Simulation summary

Crystal	Space group	Functional	ΔHf [eV atom⁻¹]
FeRh2Ir9	P4/mmm, tetragonal	r2SCAN	-0.04
YSc3C2Se2	P3m1	r2SCAN	-1.36
Na2O2·8H2O	C2/c, monoclinic	r²SCAN+rVV10	-1.12
(NH4)2Nd2(CO3)(C2O4)3·2H2O	P-1, triclinic	r²SCAN+rVV10	-1.44